DFT results

Q: What does hybrid DFT (HSE06) give for ordered CsI0.5Br0.5 (Pmma)?
A: The theoretical smallest direct gap is 4.91 eV.